First-principles data

According to transition-state theory on r2SCAN+rVV10, the reaction O-BEt2* + NH3 → O-BEt(NH2)* + C2H6 (co-reactant's ligand exchange; following O-H* + BEt3 → O-BEt2* + C2H6; the grafted B is bonded to one O of the surface) on hydroxylated α-cristobalite SiO2(101) (single silanols, 4.9 OH/nm²) (simulation cell of area 1.63 nm²) (remark: this method missed its lab check on barriers) has a log10 of the first-order rate constant in s⁻¹ for barrier crossing from the adsorbed state at 300 °C of 0.0 and a log10 of the first-order rate constant in s⁻¹ for barrier crossing from the adsorbed state at 400 °C of 1.8.
According to transition-state theory on RPBE//r2SCAN+rVV10, the reaction GaCH3* → Ga* + CH3* (decomposition of an adsorbed fragment; the group's CH3 moves to a surface Ge atom that is two bonds from its site) bridging the two atoms of one dimer (Si and Si) on otherwise clean Si0.5Ge0.5(001)-(2×1) strained to the Si lattice constant (−2.0%) (surface supercell of 2.36 nm²) (remark: r2SCAN+rVV10 missed its lab check on barriers; one random arrangement of the alloy; the surface rearranged as it relaxed) has a common logarithm of the rate constant in s⁻¹ for going from the path's initial state over the barrier at 400 °C of 5.0, a common logarithm of the rate constant in s⁻¹ for going from the path's initial state over the barrier at 600 °C of 6.7, a common logarithm of the rate constant in s⁻¹ for going from the path's initial state over the barrier at 800 °C of 7.8 and a common logarithm of the rate constant in s⁻¹ for going from the path's initial state over the barrier at 1000 °C of 8.5.